1. splitting of the Si–O linkage of Si(NH2)3-OSiH3 (a molecular model of silicon oxynitride) by a molecule of HF in aqueous media, with 3 extra explicit water molecules and 1 M etchant, via an associative route: ωB97M-V/C-PCM//B3LYP-D4 (remark: this method missed its lab check; probably overstates the barrier, as another protonated group would leave first) Gibbs energy barrier at 25 °C (largest rise from the reactants or any minimum reached first, even off the path) 76.3 kJ/mol, log10 of the Eyring rate per bond in s⁻¹ (25 °C, 1 mol/L of etchant) -0.6
2. aqueous cleavage of the Ge-F bond of [GeF5-F]²⁻ by water (helped by HF), 3 extra explicit H2O, [etchant] = 1 M, dissociative mechanism: ωB97M-V/SMD//B3LYP-D4 (remark: this method missed its lab check; continuum solvation is poor at so high a charge) Gibbs energy barrier at 25 °C (largest rise from the reactants or any minimum reached first) 82.6 kJ/mol, log10 of the Eyring rate per bond in s⁻¹ (25 °C, 1 mol/L of etchant) -1.7, log10 of the second-order Eyring rate constant per bond in L mol⁻¹ s⁻¹ (25 °C, dilute limit) -1.7
3. nucleophilic cleavage by F⁻ of the Si–N bond in the Si(OH)3-NH2 cluster model of Si3N4 in aqueous media, 1 further explicit water, etchant at 1 mol/L, associative path: PBE0-D3(BJ)/SMD//B3LYP-D4 (remark: this method missed its lab check; with so few waters the separated reactants lie too high, so the etchant seems too reactive; ωB97M-V's Si-N barriers are far below those from measured etch rates) Gibbs energy barrier at 25 °C (largest rise from the reactants or any minimum reached first) 27.7 kJ/mol, log10 of the Eyring rate per bond in s⁻¹ (25 °C, 1 mol/L of etchant) 7.9
4. Si-N bond breaking by H2O (aqueous, Si3N4 cluster model Si(OH)3-NH2), in neat water with 3 additional explicit waters, associative route: ωB97M-V/C-PCM//B3LYP-D4 (remark: this method missed its lab check; ωB97M-V's Si-N barriers are far below those from measured etch rates) Gibbs energy barrier at 25 °C (largest rise from the reactants or any minimum reached first) 53.3 kJ/mol, log10 of the Eyring rate per bond in s⁻¹ (25 °C, in pure water) 3.5
5. Si–N bond cleavage by aqueous H2F3⁻ in the silicon nitride cluster model Si(OH)3-NHSiH3, with 3 extra explicit water molecules and 1 M etchant, via an associative route: LC-ωPBE-D3(BJ)/SMD//B3LYP-D4 (remark: this method missed its lab check; ωB97M-V's Si-N barriers are far below those from measured etch rates) Gibbs energy barrier at 25 °C (largest rise from the reactants or any minimum reached first) 58.0 kJ/mol, log10 of the Eyring rate per bond in s⁻¹ (25 °C, 1 mol/L of etchant) 2.6
6. aqueous Ge(OH)2F-OGe(OH)3 + OH⁻ reaction (Ge–O cleavage, GeO2 cluster model), 3 additional explicit waters, etchant concentration 1 mol/L, associative mechanism, alternative to the lowest-energy path located: ωB97M-V/SMD//B3LYP-D4 (remark: this method missed its lab check) Gibbs energy barrier at 25 °C (largest rise from the reactants or any minimum reached first) 66.6 kJ/mol
7. Ge–Si bond cleavage in GeHF2-SiH3 (a cluster model of SiGe) by F⁻ in aqueous solution, 3 additional explicit waters, etchant concentration 1 mol/L, associative mechanism, alternative to the lowest-energy path located: ωB97M-V/SMD//B3LYP-D4 (remark: this method missed its lab check; rough, as a constrained structure stands in for a saddle; ωB97M-V's barriers for Ge and SiGe are far above those from measured etch rates) Gibbs energy barrier at 25 °C (largest rise from the reactants or any minimum reached first) 150.4 kJ/mol
8. aqueous Si(OH)2F-OSiH3 + NH2O⁻ reaction (Si–O cleavage, SiO2 cluster model), with 3 extra explicit water molecules and 1 M etchant, via an associative route: r2SCAN-D4/SMD//B3LYP-D4 (remark: this method missed its lab check) Gibbs energy barrier at 25 °C (largest rise from the reactants or any minimum reached first) 62.8 kJ/mol, log10 of the Eyring rate per bond in s⁻¹ (25 °C, 1 mol/L of etchant) 1.8
9. Si–C cleavage reaction of SiF3-CH2SiH3 (a cluster modeling SiC or SiCO) with HF in water, with 3 extra explicit water molecules and 1 M etchant, via an associative route: DLPNO-CCSD(T)/CBS//B3LYP-D4 plus ωB97M-V/SMD solvation (remark: this method missed its lab check) Gibbs energy barrier at 25 °C (largest rise from the reactants or any minimum reached first) 152.5 kJ/mol, log10 of the Eyring rate per bond in s⁻¹ (25 °C, 1 mol/L of etchant) -13.9
10. SiH2(SiH3)–Br + HF reaction in water (Si–Br cleavage, cluster model of Si following a halogen etch), with 3 extra explicit water molecules and 1 M etchant, via an associative route: LC-ωPBE-D3(BJ)/SMD//B3LYP-D4 (remark: this method missed its lab check; rough, as its top isn't a saddle) Gibbs energy barrier at 25 °C (largest rise from the reactants or any minimum reached first) 35.6 kJ/mol, log10 of the Eyring rate per bond in s⁻¹ (25 °C, 1 mol/L of etchant) 6.6
11. water-induced Si–Si bond scission in the Si(SiH3)2(OH)-SiH3 cluster model of silicon in aqueous solution, in neat water with 3 additional explicit waters, associative route: ωB97M-V/C-PCM//B3LYP-D4 (remark: this method missed its lab check) Gibbs energy barrier at 25 °C (largest rise from the reactants or any minimum reached first) 115.5 kJ/mol, log10 of the Eyring rate per bond in s⁻¹ (25 °C, in pure water) -7.4
12. neutral hydrolysis of the Si(OH)F-Si backbond in water on an edge of the H-capped Si10 cage model of Si(100), direct pathway with no adduct intermediate, in pure water, 3 extra water molecules treated explicitly: ωB97M-V/SMD//B3LYP-D4 (remark: this method missed its lab check) Gibbs energy barrier at 25 °C (largest rise from the reactants or any minimum reached first) 73.6 kJ/mol, log10 of the Eyring rate per bond in s⁻¹ (25 °C, in pure water) -0.1
13. aqueous cleavage of the Si-N bond of Si(OPO(OH)2)(OH)2-NHSiH3 (a cluster model of nitride in phosphoric acid) by F⁻, with 3 extra explicit water molecules and 1 M etchant, via an associative route: ωB97M-V/SMD//B3LYP-D4 (remark: this method missed its lab check; ωB97M-V's Si-N barriers are far below those from measured etch rates) Gibbs energy barrier at 25 °C (largest rise from the reactants or any minimum reached first) 37.9 kJ/mol, log10 of the Eyring rate per bond in s⁻¹ (25 °C, 1 mol/L of etchant) 6.2
14. aqueous cleavage of the Si-Si bond of Si(OSiH3)3-SiH3 (a cluster model of silicon under its native oxide) by water, +3 explicit H2O, pure H2O, associative, not the lowest path found: ωB97M-V/C-PCM//B3LYP-D4 (remark: this method missed its lab check) Gibbs energy barrier at 25 °C (largest rise from the reactants or any minimum reached first) 129.2 kJ/mol
15. Si-Cl acid hydrolysis of SiH(SiH3)2-Cl with H3O⁺ (halogen-etched Si cluster model, aqueous), 1 M etchant, +3 explicit H2O, direct reaction, no adduct formed: LC-ωPBE-D3(BJ)/SMD//B3LYP-D4 (remark: this method missed its lab check; probably too high, as the hydronium must stay beside the bond) Gibbs energy barrier at 25 °C (largest rise from the reactants or any minimum reached first) 109.1 kJ/mol, log10 of the Eyring rate per bond in s⁻¹ (25 °C, 1 mol/L of etchant) -6.3
16. the aqueous cleavage of the Si-O bond of Si(CH3)3-OSi(OH)3 (a cluster model of a silylated oxide or low-k film) by HF2⁻, 3 further explicit waters, etchant at 1 mol/L, associative path: ωB97M-V/SMD//B3LYP-D4 (remark: this method missed its lab check) Gibbs energy barrier at 25 °C (largest rise from the reactants or any minimum reached first) 84.7 kJ/mol, log10 of the Eyring rate per bond in s⁻¹ (25 °C, 1 mol/L of etchant) -2.1, log10 of the second-order Eyring rate constant per bond in L mol⁻¹ s⁻¹ (25 °C, dilute limit) -2.1
17. the aqueous cleavage of the Si-N bond of Si(OSiH3)(NH2)2-NHSiH3 (a cluster model of silicon oxynitride) by OH⁻, 3 further explicit waters, etchant at 1 mol/L, associative path: PBE0-D3(BJ)/SMD//B3LYP-D4 (remark: this method missed its lab check; ωB97M-V's Si-N barriers are far below those from measured etch rates) Gibbs energy barrier at 25 °C (largest rise from the reactants or any minimum reached first) 57.8 kJ/mol, log10 of the Eyring rate per bond in s⁻¹ (25 °C, 1 mol/L of etchant) 2.7
18. reaction of SiF3-OPO(OH)2 (phosphosilicate glass model cluster) with OH⁻ in water to break the Si–O bond, with 3 extra explicit water molecules and 1 M etchant, via an associative route: ωB97M-V/SMD//B3LYP-D4 (remark: this method missed its lab check) Gibbs energy barrier at 25 °C (largest rise from the reactants or any minimum reached first) 28.3 kJ/mol, log10 of the Eyring rate per bond in s⁻¹ (25 °C, 1 mol/L of etchant) 7.8
19. aqueous cleavage of the Ti-N bond of Ti(OH)3-NHTi(OH)3 (a cluster model of the oxidised surface of a nitride of Ti) by water (helped by NH3), hydrolysis reaction, 3 additional explicit waters, etchant concentration 1 mol/L: ωB97M-V/SMD//B3LYP-D4 (remark: this method missed its lab check; the metal has fewer neighbors than in many solids, so may react far more easily than its film; the metal may hold too few waters; ωB97M-V's barriers on metals are below measured ones; forms with a further bridge, which can be much lower, were left out) Gibbs energy barrier at 25 °C (largest rise from the reactants or any minimum reached first) 28.3 kJ/mol, log10 of the Eyring rate per bond in s⁻¹ (25 °C, 1 mol/L of etchant) 7.8
20. aqueous cleavage of the Si-N bond of Si(OPO(OH)2)(OH)2-NHSiH3 (a cluster model of nitride in phosphoric acid) by OH⁻, with 3 extra explicit water molecules and 1 M etchant, via an associative route: ωB97M-V/SMD//B3LYP-D4 (remark: this method missed its lab check; ωB97M-V's Si-N barriers are far below those from measured etch rates) Gibbs energy barrier at 25 °C (largest rise from the reactants or any minimum reached first) 57.6 kJ/mol, log10 of the Eyring rate per bond in s⁻¹ (25 °C, 1 mol/L of etchant) 2.7
21. aqueous-phase silicon–nitrogen bond hydrolysis assisted by H2SO4 in silicon nitride modeled as the Si(NHSiH3)2(OH)-NHSiH3 cluster, 3 more waters included explicitly, 1 mol dm⁻³ etchant with its components already associated, proceeds associatively, not by the lowest path found: PBE0-D3(BJ)/SMD//B3LYP-D4 (remark: this method missed its lab check; ωB97M-V's Si-N barriers are far below those from measured etch rates) Gibbs energy barrier at 25 °C (largest rise from the reactants or any minimum reached first) 38.1 kJ/mol
22. SiON wet-etch step in which F⁻ cleaves the Si-O bond of the model cluster Si(OSiH3)2(NH2)-OSiH3 in water, 3 additional explicit waters, etchant concentration 1 mol/L, associative mechanism, alternative to the lowest-energy path located: LC-ωPBE-D3(BJ)/SMD//B3LYP-D4 (remark: this method missed its lab check) Gibbs energy barrier at 25 °C (largest rise from the reactants or any minimum reached first) 88.8 kJ/mol
23. wet-etch step in which liquid water breaks the Si-C bond of SiF3-CH(SiH3)2 (cluster model for SiC or SiCO), in neat water with 3 additional explicit waters, associative route: LC-ωPBE-D3(BJ)/SMD//B3LYP-D4 (remark: this method missed its lab check) Gibbs energy barrier at 25 °C (largest rise from the reactants or any minimum reached first) 144.2 kJ/mol, log10 of the Eyring rate per bond in s⁻¹ (25 °C, in pure water) -12.5
24. Ge–Ge oxidation in Ge(GeH3)2F–GeH3 (Ge cluster model) by CH3CO3H(aq), concerted oxidation with 3 additional explicit waters, etchant concentration 1 mol L⁻¹: ωB97M-V/SMD//B3LYP-D4 (remark: this method missed its lab check; probably too high, as this functional overestimates saddles with a long O-O bond; ωB97M-V's barriers for Ge and SiGe are far above those from measured etch rates) Gibbs energy barrier at 25 °C (largest rise from the reactants or any minimum reached first) 128.0 kJ/mol, log10 of the Eyring rate per bond in s⁻¹ (25 °C, 1 mol/L of etchant) -9.6, log10 of the second-order Eyring rate constant per bond in L mol⁻¹ s⁻¹ (25 °C, dilute limit) -9.6